Simulation summary

| crystal | space group | case | method | remark | result |
|---|---|---|---|---|---|
| scission of surface-bound Mo(PF₃)₆ into surface-bound Mo(PF₃)₅ and PF₃ on Mo(110) predosed with N to 4.6 atoms/nm² | - | periodic surface cell of 1.75 square nanometres | RPBE//rev-vdW-DF2 | this method puts whole depositions too far uphill; the layer rearranges into a higher form than its reference, and a lower one may exist; an adsorbed state may be short-lived; the search may have missed a lower arrangement of the layer | reaction energy for separately adsorbed reactants and products 0.30 eV |
| bare Co(0001) substrate | - | ordered monolayer of the thiol C11H22S (R-SH → RS* + ½ H2, R = undec-10-enyl), 1-molecule cell, 4.76 molecules/nm² | BEEF-vdW on rev-vdW-DF2 geometries | not checked against measurements | SAM formation energy per molecule vs the unfunctionalized surface and gas-phase precursor (negative if exothermic) -1.86 eV; work function of the unfunctionalized surface 5.13 eV |
| HfZrO4 | Pc | La on Zr's site next to a vacancy of O, on the O site with 1 Hf + 2 Zr neighbours at a mean 2.11 Å, net spin 1 μB at charge +2 and 0 μB at charge +1 | HISS + one-dimensional multiphonon theory with HSE06 coupling | the host also self-traps holes; from an extrapolated curve; such values missed their lab check badly, and real capture can be far faster | direct nonradiative multiphonon hole capture cross section at T = 300 K, initial charge state +1 1.3e-16 cm² |
| aqueous-phase rupture of the Sn–O linkage in Sn(OH)₃-OSn(OH)₃, a cluster mimicking SnO₂, by HF₂⁻ in the presence of NH₄⁺ | - | 3 additional explicit water molecules, 1 M preassociated etchant, incoming ligand binds to the metal first | r2SCAN-D4/SMD//B3LYP-D4 | this method missed its lab check; the metal has fewer neighbors than in many solids, so may react far more easily than its film; the metal may hold too few waters; ωB97M-V's barriers on metals are below measured ones; forms with a further bridge, which can be much lower, were left out | lg(k/s⁻¹) per bond from Eyring theory at 25 °C and c(preassociated etchant) = 1 mol/L 3.4 |
| bare Ta(110) substrate | - | ordered monolayer of the sulfonic acid C4H10O3S (R-SO3H → RSO3* + ½ H2, R = butyl), 2-molecule cell, 3.72 molecules/nm² | BEEF-vdW on rev-vdW-DF2 geometries | not checked against measurements | SAM formation energy per molecule vs the unfunctionalized surface and gas-phase precursor (negative if exothermic) -2.37 eV; work function of the unfunctionalized surface 5.01 eV |
| a parallel bilayer of CdI2-type ZnBr2 on HfSe2 in AbC AbC stacking | - | sites lettered from the bottom, anions in capitals, strained to a common lattice | HSE06-D3(BJ) on r2SCAN+rVV10 geometries | not checked against measurements | electrostatic potential step Δφ across the slab (vacuum above minus below) 72.3 mV |
| gas-phase ligand exchange SiCl(CH3)3 + SiCl(CH3)3 → SiCl2(CH3)2 + Si(CH3)4 | - | - | ωB97M-V//ωB97X-D3(BJ) | not checked against measurements | enthalpy change from reactants to products at 298 K 14.3 kJ/mol; reaction Gibbs free energy (T = 100 °C, p = 1 bar) 18.2 kJ/mol; reaction Gibbs free energy (T = 200 °C, p = 1 bar) 19.2 kJ/mol; reaction Gibbs free energy (T = 300 °C, p = 1 bar) 20.2 kJ/mol; reaction Gibbs free energy (T = 400 °C, p = 1 bar) 21.2 kJ/mol |
| the aqueous cleavage of the Si-O bond of Si(OH)-O at a bridgehead of the cage Si(OSiH2O)3SiH (a cluster model of SiO2) by water (helped by H3PO4) | - | 3 further explicit waters, etchant at 1 mol/L, an alternative to the lowest path found, associative path | ωB97M-V/SMD//B3LYP-D4 | this method missed its lab check | Gibbs free energy barrier at 25 °C (largest rise from the reactants or any preceding minimum) 89.1 kJ/mol |
| surface reaction cyclo[C(O)CCHCHCHCH](ads) → cyclo[C(O)CCCHCHCH](ads) + H(ads) on Ir(100) | - | - | optB88-vdW//rev-vdW-DF2 | the same calculation in rev-vdW-DF2 missed its lab check | E_a from the adsorbed reactant 0.54 eV |
| Ni at the Σ3(111)[11̄0] coherent twin boundary in fcc Rh | - | on Rh sites, solute coverage 3.2 atoms/nm² | DFT (PBEsol) | the functionals differ on the solute's moment | magnetic moment of the Ni solute 0.00 μ_B |
| IrH₃F₃ + SiH₄ → IrH₄F₂ + SiH₃F (gas-phase ligand exchange) | - | - | ωB97X-D3(BJ) | a species has a lower, rearranged form; a species is a high-lying quartet, not what would really form | entropy of reaction at 298 K and 1 bar 21.6 J/(mol K); vibrational zero-point term in Δ_rH -2.1 kJ/mol |
| (0001)-oriented β-Si₃N₄ covered by NH₂ and NH species at respective areal densities of 6.0 and 6.0 per nm² | - | etch step (*N)2(*NH)SiH + HCl(g) → (*N)2(*NH)SiCl + H2(g) (HCl replacing H), lateral cell size: 1.50 nm² | rev-vdW-DF2//r2SCAN+rVV10 | not checked against measurements | ΣE(isolated products) − ΣE(isolated reactants) -1.00 eV; relative energy of the adsorbed product state (separated reactants = 0) -1.06 eV; desorption energy of the gas-phase product 0.06 eV |